CrNiF6 (space group R-3), (0001)-plane biaxial strain: -3%, cell clamped out of plane / HSE / net moment 0.00 μB per atom
P8O9 (space group R-3m) / r²SCAN+D3(BJ) / volume 12.6 Å³ per atom
Sn2S3Te (space group P3m1), uniaxial [1-100] strain of -3% / rMS-RPBEl / density of states within about 0.2 eV of the Fermi level 0.275 states/eV per atom
CS2 (space group Cmce), -2.4% isotropic strain within the (001) plane / r²SCAN+rVV10 / computed band gap 3.17 eV
In6N3PAs2 (space group P3m1), P3m1-ordered, unlike-pair fraction 17% / GGA-PBEsol / volume 20.8 Å³ per atom
Mo6Ni7 (space group R-3m) / PET-OMAD-S (machine-learned potential) / volume 12.5 Å³ per atom
Hg4Cd3Se2Te5 (space group R3m), on the lattice of Hg4Zn3Se2Te5 / HSE / computed smallest direct gap 0.180 eV
Pb3SnZn2Te6 (space group P3m1) / GGA-PBEsol / energy of formation -0.26 eV per atom
GeSiO3 (space group P2/c) / SCAN+rVV10 (remark: doubtful: the cell isn't fully relaxed) / mean electron mass 1.47 electron masses
Sc2Pd2Pb (space group P4/mbm), +1.5% biaxial strain in the (110) plane / r²SCAN / density of states within about 0.2 eV of the Fermi level 0.518 states/eV per atom / mean in-plane stress, positive in tension 2.062 GPa
CrPt (space group P4/mmm) / RPA@PBEsol (remark: doubtful: it includes the strain energy of another functional's geometry) / energy of formation -0.28 eV per atom
AgScSe2 (space group P3m1) / r²SCAN / hole mass (harmonic mean over directions) 0.359 m_e / shear modulus (Hill average) 17.38 GPa / Young's modulus (Hill average) 47.78 GPa / elastic constant C11 94.42 GPa / elastic constant C12 41.38 GPa
Fe2Co (space group I4/mmm) / PBEsol+DMFT / largest lasting moment of a d shell in the paramagnet 1.970 μB / largest instantaneous moment of a d shell 2.440 μB
Sn2PtS6 (space group P-3m1) / HSE06+D3(BJ) / volume 20.2 Å³ per atom
CdCN2 (space group R-3m) / GGA-PBEsol / computed smallest direct gap 2.370 eV
γ-MgH2 (space group Pbcn), uniaxial [010] strain of +0.8% / vdW-DF-cx / hole mass (harmonic mean over directions) 1.211 m_e
Ga7P6Sb (space group Cm) / PBE0 / computed band gap 2.33 eV
C3H3BrN2S3 (space group P2_1/m) / DFT-LDA / mean electron mass 3.50 electron masses
Ge2Bi2S2Te3 (space group R3m), (0001)-plane biaxial strain: +1.6%, cell clamped out of plane / rev-vdW-DF2 / hole mass (harmonic mean over directions) 0.504 m_e / energy relative to the unstrained cell 4.022 meV/atom / mean in-plane stress, positive in tension 1.454 GPa
WCoSi (space group F-43m) / GGA-PBEsol / energy of formation -0.14 eV per atom
Al5B2P2As5 (space group R3m), +3% biaxial strain in the (0001) plane / r²SCAN / strain normal to the (0001) plane -1.262 %
Au6InSn (space group Cmmm), +2.25% [100]/[010] shear strain / r²SCAN-L / density of states within about 0.2 eV of the Fermi level 0.357 states/eV per atom
AuCu7 (space group Fm-3m) / GGA-PBEsol / lattice constant a 7.304 Å / density 10.94 g/cm³ / mean distance to the nearest neighbour 2.582 Å
PuCo3 (space group R-3m) / GGA-PBEsol (remark: doubtful) / density 13.11 g/cm³ / mean distance to the nearest neighbour 2.499 Å / lattice constant a 4.809 Å / lattice constant c 23.96 Å / mean distance from the Co site to its first shell of neighbours 2.416 Å [lab value: a = 5.003, c = 24.42 Å (PuNi3 type)]
Cd5Zn2S6Se (space group R3m), uniaxial [0001] strain of -2% / r²SCAN / hole mass (harmonic mean over directions) 0.382 m_e / energy relative to the unstrained cell 2.616 meV/atom / uniaxial stress, positive in tension -1.583 GPa
FeB2 (space group P6/mmm), using the AlB2 cell parameters / DFT-LDA / net moment 0.71 μB per atom
Ba2CaN2 (space group I4/mmm) / rSCAN (remark: doubtful: it includes the strain energy of another functional's geometry) / energy of formation -0.41 eV per atom
TiAlN2 (space group P3m1) / MACE-MPA-0 (machine-learned potential) (remark: doubtful: it relaxed to a cell whose proportions differ from the given one's by over 8%) / volume 11.2 Å³ per atom
Rh6PdCu (space group C2/m), C2/m-ordered, unlike-pair fraction 50% / r²SCAN (remark: doubtful: the average over energy may be far from the value at the Fermi level itself, and can even change the other way) / density of states within about 0.4 eV of the Fermi level 1.302 states/eV per atom
Y5HfN6 (space group C2/m), pressurized to 10 GPa / HSE / density of states within about 0.4 eV of the Fermi level 0.103 states/eV per atom
LaAu5 (space group F-43m) / r²SCAN+SOC / density of states within about 0.2 eV of the Fermi level 0.499 states/eV per atom
Cs3ScF6 (space group Fm-3m) / MVS / onset of strong absorption (10 per μm) 8.270 eV / reflectance at 589 nm 3.874 % / refractive index at 589 nm 1.490 / extinction coefficient at 589 nm 0.000 / refractive index at 193 nm 1.627 / extinction coefficient at 193 nm 0.000